r²SCAN predicts that F₂O₂Ru (P4₁2₁2) has a states at the Fermi level per eV per atom of its element (Ru 4d) of 0.82, a states at the Fermi level per eV per atom of its element (O 2p) of 0.26 and a states at the Fermi level per eV per atom of its element (F 2p) of 0.19.
r²SCAN gives Hf3Co4Zn (R-3m) a states at the Fermi level per eV per atom of its element (Hf 5d) of 0.34, a states at the Fermi level per eV per atom of its element (Co 3d) of 0.20 and a states at the Fermi level per eV per atom of its element (Zn 3d) of 0.007.
r²SCAN gives ordered Ba₀.₅Ca₀.₅RuSi (P4mm) a states at the Fermi level per eV per atom of its element (Ba 5d) of 0.71, a states at the Fermi level per eV per atom of its element (Ca 3d) of 0.24, a states at the Fermi level per eV per atom of its element (Ru 4d) of 0.49 and a states at the Fermi level per eV per atom of its element (Si 3p) of 0.29.
r²SCAN+rVV10 gives lithium strontium antimonide (Li₄Sr₃Sb₄) (Immm) a states at the Fermi level per eV per atom of its element (Sr 4d) of 0.085, a states at the Fermi level per eV per atom of its element (Sb 5s) of 0.010 and a states at the Fermi level per eV per atom of its element (Sb 5p) of 0.18.
r²SCAN predicts that Ba2Au3InGa4 (P-4m2) has a states at the Fermi level per eV per atom of its element (Ba 5d) of 0.59, a states at the Fermi level per eV per atom of its element (Au 5d) of 0.10, a states at the Fermi level per eV per atom of its element (In 5s) of 0.043, a states at the Fermi level per eV per atom of its element (In 5p) of 0.26, a states at the Fermi level per eV per atom of its element (Ga 4s) of 0.050 and a states at the Fermi level per eV per atom of its element (Ga 4p) of 0.58.
r²SCAN gives calcium copper sulfide (CaCu₃S₃) (R3̄) a states at the Fermi level per eV per atom of its element (Ca 3d) of 0.12, a states at the Fermi level per eV per atom of its element (Cu 3d) of 0.65 and a states at the Fermi level per eV per atom of its element (S 3p) of 0.65.
r²SCAN predicts that calcium rhodium phosphide (Ca₅Rh₁₉P₁₂) (P6̄2m) has a states at the Fermi level per eV per atom of its element (Ca 3d) of 0.30, a states at the Fermi level per eV per atom of its element (Rh 4d) of 0.77 and a states at the Fermi level per eV per atom of its element (P 3p) of 0.31.
r²SCAN gives zirconium tantalum nitride (Zr₅TaN₆) (C2/m) a states at the Fermi level per eV per atom of its element (Zr 4d) of 0.52, a states at the Fermi level per eV per atom of its element (Ta 5d) of 0.75 and a states at the Fermi level per eV per atom of its element (N 2p) of 0.12.
r²SCAN+rVV10 predicts that the Ca-Eu-Au-Bi compound CaEuAu₂Bi₂ (P3m1) has a states at the Fermi level per eV per atom of its element (Ca 3d) of 0.032, a states at the Fermi level per eV per atom of its element (Eu 5d) of 0.055, a states at the Fermi level per eV per atom of its element (Eu 4f) of 0.076, a states at the Fermi level per eV per atom of its element (Au 5d) of 0.014, a states at the Fermi level per eV per atom of its element (Bi 6s) of 0.008 and a states at the Fermi level per eV per atom of its element (Bi 6p) of 0.066.
r²SCAN gives ordered TiNi₂Ga₀.₅Al₀.₅ (P4/mmm) a states at the Fermi level per eV per atom of its element (Ti 3d) of 1.16, a states at the Fermi level per eV per atom of its element (Ni 3d) of 0.79, a states at the Fermi level per eV per atom of its element (Ga 4s) of 0.025, a states at the Fermi level per eV per atom of its element (Ga 4p) of 0.34 and a states at the Fermi level per eV per atom of its element (Al 3p) of 0.35.
r²SCAN gives the Cr-Al compound Cr₁₂Al₁₇ (I4̄3m) a states at the Fermi level per eV per atom of its element (Cr 3d) of 0.64 and a states at the Fermi level per eV per atom of its element (Al 3p) of 0.26.
r²SCAN predicts that LiSr4Tl3 (R-3m) has a states at the Fermi level per eV per atom of its element (Sr 4d) of 0.40, a states at the Fermi level per eV per atom of its element (Tl 6s) of 0.019 and a states at the Fermi level per eV per atom of its element (Tl 6p) of 0.63.